First-principles data

When RbGaH2 in Pnma is calculated with DFT-r2SCAN, the enthalpy of formation is -0.30 eV per atom.